According to r2SCAN meta-GGA, InAl2As3 (P3m1) has a computed band gap of 1.4 eV.
At the r2SCAN0 level, orthorhombic Sr2GeO4 (No. 40) (ε_biax = -2% in the (010) plane) shows a computed band gap of 6.0 eV.
At the HSE06+D3(BJ) level, alpha-NSe (2 GPa) shows a computed band gap of 2.7 eV.
According to HISS, tetragonal Au2In3Ag (No. 115) has a computed band gap of 0.0 eV.